W in Im-3m, interstitial N; RPBE + defect scattering theory (remark: spin-orbit coupling would change it); dρ_0/dc (c → 0) 8.92 μΩ cm per at.%
Al3 Pd2 in P-3m1, off-center O on the Pd site; r2SCAN + defect scattering theory (remark: not checked against measurements); direction-averaged residual resistivity per atomic percent in the dilute limit 21.6 μΩ cm per at.%; dilute-limit defect resistivity per at.% for current along a 18.9 μΩ cm per at.%; specific residual resistivity along the c axis (dilute limit) 27.2 μΩ cm per at.%
MoSi2 (moly disilicide) in I4/mmm, Pt on the Mo site (PtMo); RPBE + defect scattering theory (remark: not checked against measurements; only the initial slope, as a whole at.% may add far less); direction-averaged residual resistivity per atomic percent in the dilute limit 146 μΩ cm per at.%
RuAl (ruthenium monoaluminide) in Pm-3m, Al interstitial (Al_i), forcing a single Ru atom off its regular site; r2SCAN + defect scattering theory (remark: not checked against measurements; may not be converged with the cell's size; less reliable, as a host atom has left its site; may depend on the cell's size); dρ_0/dc (c → 0) 21.6 μΩ cm per at.%
Ni3Si (trinickel silicide) in Pm-3m, Si-on-Ni antisite (SiNi); RPBE + defect scattering theory (remark: not checked against measurements; may not be converged with the cell's size); dρ_0/dc (c → 0) 53.7 μΩ cm per at.%
RhAl (rhodium aluminide) in Pm-3m, H at an interstitial site (H_i); LAK + defect scattering theory (remark: not checked against measurements); dρ_0/dc (c → 0) 5.99 μΩ cm per at.%
CaSi (calcium monosilicide) in Cmcm, Ca interstitial (Ca_i); LAK + defect scattering theory (remark: not checked against measurements); direction-averaged residual resistivity per atomic percent in the dilute limit 57.9 μΩ cm per at.%
Al3 Lu1 in Pm-3m, Al interstitial (Al_i); LAK + defect scattering theory (remark: not checked against measurements; another form has nearly the same energy); dρ_0/dc (c → 0) 14.0 μΩ cm per at.%
TiSi2 (titanium disilicide) in Cmcm, B on the Si site (BSi), 4c Si position, closest atom Si at 2.38 Å; LAK + defect scattering theory (remark: not checked against measurements); direction-averaged residual resistivity per atomic percent in the dilute limit 3.91 μΩ cm per at.%
CuAl2 (copper dialuminide) in I4/mcm, Ge on the Al site (GeAl); LAK + defect scattering theory (remark: not checked against measurements); direction-averaged residual resistivity per atomic percent in the dilute limit 1.90 μΩ cm per at.%
Ru (elemental ruthenium) in P6_3/mmc, off-center H on the Ru site; RPBE + defect scattering theory; direction-averaged residual resistivity per atomic percent in the dilute limit 7.14 μΩ cm per at.%
Al3 Ru2 in I4/mmm, Co on the Al site (CoAl), Al 4e site; RPBE + defect scattering theory (remark: not checked against measurements; the functionals differ widely); direction-averaged residual resistivity per atomic percent in the dilute limit 34.9 μΩ cm per at.%